[HSE06-D3(BJ)//r²SCAN+rVV10] (0001) surface of AlN, hydrogen-terminated away from the reaction site, reaction Al(CH3)3(g) + NH2* → NH(Al(CH3)2)* + CH4(g) (exchange with a surface group; the two bonds swap partners) at a surface Al atom, H on three top atoms in four, a neighbouring Al bears H, 1.00 nm² cell (remark: not checked against measurements; the surface rearranged as it relaxed): reaction energy from separated reactants to separated products = -1.81 eV
[RPBE//rev-vdW-DF2] reaction AlCl* + H* → Al* + HCl* on Al-terminated γ-TiAl(110) (remark: this method puts whole depositions too far uphill): energy change of the surface reaction, each species adsorbed on its own = 2.36 eV
[r²SCAN+rVV10//rev-vdW-DF2] *AlH2Cl → *AlH2 + *Cl on the Al/Ir-terminated IrAl(110) facet (remark: this method puts whole depositions too far uphill; a bond is so stretched that an adsorbate may be little more than its pieces): energy change of the surface reaction, each species adsorbed on its own = 0.98 eV
[optB88-vdW//rev-vdW-DF2] the reaction Pt(PF3)2* → Pt(PF3)* + PF3* on Si-terminated PtSi(011) (axes b < a < c) (remark: this method puts whole depositions too far uphill): energy change of the surface reaction, each species adsorbed on its own = 0.64 eV